Computed values

| Formula | Space group | System | Functional | Remark | Result |
|---|---|---|---|---|---|
| triclinic magnesium pyroborate | - | N<sub>O</sub> (site 1 of 5), 10% N-doped | PBE0@PBE | - | theoretical E<sub>LUMO</sub> − E<sub>HOMO</sub> 3.298 eV; M<sub>tot</sub> per cell 1 μB; highest spin moment of any atom 0.301 μB |
| PbSnSTe | R3m, #160 | neutral V<sub>S</sub>, 28-atom supercell, referenced to the pure elements | LDA | - | E<sub>form</sub> 2.17 eV |
| Ga<sub>3</sub>Sc<sub>2</sub>AlP<sub>5</sub>N | P31m, #157 | - | r2SCAN+rVV10 | doubtful: it includes the strain energy of another functional's geometry | ΔE<sub>mix</sub> vs. P31m Ga<sub>3</sub>Sc<sub>2</sub>AlN<sub>6</sub> and P31m Ga<sub>3</sub>Sc<sub>2</sub>AlP<sub>6</sub> 156.5 meV/atom |
| IrSe2 | C2/m | - | r²SCAN | - | D(E) averaged from about 0.4 eV below to about 0.4 eV above E<sub>F</sub> 0.258 states/eV per atom |
| ordered Ga<sub>0.5</sub>Al<sub>0.5</sub>P | P-4m2, #115 | - | GGA-PBE | - | cell length a 3.896 Å; c-axis lattice parameter 5.503 Å |
| B20 cobalt monogermanide | P2<sub>1</sub>3, #198 | Si<sub>Ge</sub>, 1 out of 16 | GGA-PBE | - | cell length a 4.624 Å; average bond length at the dopant site (13 nearest neighbors) 2.629 Å; change in average atomic volume -0.797 % |
| barium disulfide (BaS<sub>2</sub>) | C2/c, #15 | neutral V<sub>Ba</sub>, 24-atom supercell, S-rich conditions | AM05 | doubtful: it includes the strain energy of another functional's geometry | E<sub>form</sub> 2.07 eV |
| PNbO4 | Cmmm | - | GGA-PBEsol | - | volume 9.4 Å3/atom |